* tetragonal BaRh$_{2}$P$_{2}$ [I4/mmm], r2SCAN structure: LAK + Boltzmann transport with a constant mean free path (remark: the same calculation in r2SCAN missed its lab check) apparent Hall density at T = 295 K based on the magnitude of the average R$_{H}$ 4.24 ×10²² cm⁻³, μ$_{H}$(295 K) per nm of mean free path 1.08 cm² V⁻¹ s⁻¹
* 4H-SiC(11$\bar{2}$0) with all other sites capped by H, reaction H2O(g) → OH* + H* (dissociative adsorption; OH goes to the Si atom and H to the C atom) at two bonded surface atoms (bare Si and bare C), 1.07 nm² cell: r²SCAN+rVV10 (remark: this method missed its lab check on barriers) forward reaction barrier from the adsorbed state 0.14 eV, transition state energy with respect to the isolated reactants -0.95 eV, reverse barrier 3.07 eV
* a-In–Ga–Zn–O with cation ratio In:Ga:Zn = 4:2:3, O atom (bonded to 2 In and 1 Ga; 3.71 Å from the defect) at an O vacancy (charge +2; the missing O was bonded to 2 In and 2 Zn; nearest metals Zn at 2.3 Å, In at 2.5 Å, Zn at 2.6 Å, In at 3.1 Å and In at 3.3 Å): LAK on r²SCAN geometries (remark: such values missed their lab check; a learned potential made the glass; the sign means little, as η is near 1) C_Q(¹⁷O) -3.00 MHz
* Cl-terminated Si(100)-(2×1), one Cl per dimer atom, etch step (*Si)2(*SiCl)Si• + SF4(g) → (*Si)2(*SiCl)SiF + SF3(g) (the dangling bond taking F from SF4), 1.18 nm² cell: r²SCAN+rVV10 (remark: this method missed its lab check on barriers; semilocal DFT tends to lower or remove radicals' barriers) intrinsic barrier from the adsorbed state 0.28 eV, TS energy relative to separated reactants -0.15 eV, reverse reaction barrier with the products still adsorbed 1.73 eV, effective barrier including desorption, defined as the largest rise from any state to a later state 0.28 eV
* gaseous SnCl2(NMe3), name: dichloro(trimethylamine)tin: PBE0-D3(BJ)//ωB97X-D3(BJ) (remark: not checked against measurements) vertical ionisation energy (VIE) 8.65 eV, ionization energy (adiabatic) 8.24 eV, adiabatic electron affinity (anion is a weakly bound complex of fragments) 0.70 eV, VDE (fragmented anion, loosely held together) 1.90 eV
* O(2×2)/Ru(0001) surface with hcp-site O at 1/4 ML coverage, O atom (bonded to C, and to Ru of the surface; accepting an H bond from O) of intact adsorbed acetylacetone (enol), coverage 0.99 per nm²: PBEsol ΔSCF on r²SCAN+rVV10 geometries (remark: not checked against measurements) core-level O 1s binding-energy shift (relative to O bonded to C in gaseous Hacac, after adding the adsorbate-free surface's work function) -0.44 eV
* the reaction CH3NH* → CH3N* + H* on Rh(111): optB88-vdW//rev-vdW-DF2 (remark: the same calculation in rev-vdW-DF2 missed its lab check) E$_{a}$ from the adsorbed reactant 0.88 eV
* the reaction NH3* → NH2* + H* on Mo(110) precovered with 7.1 CO per nm², 1.12 nm² cell: harmonic transition-state theory on r²SCAN+rVV10//rev-vdW-DF2 (remark: the same calculation in rev-vdW-DF2 missed its lab check on clean surfaces' barriers; the layer rearranges into a higher form than its reference, and a lower one may exist) log10 of the forward rate coefficient in s⁻¹ at 200 °C 2.8, log10 of the forward rate coefficient in s⁻¹ at 300 °C 4.5, log10 of the forward rate coefficient in s⁻¹ at 400 °C 5.7, 300 °C reverse rate constant per site at unit coverages, log10(k/s⁻¹) 0.6